First-principles data

[DFT-PBE] NaCl-type ScP: density of states within about 0.2 eV of the Fermi energy = 0.128 states/eV per atom, Drude ħω_p (rms average over x, y and z) = 3.006 eV, orientation-averaged ρλ product = 39.40 10⁻¹⁶ Ω m²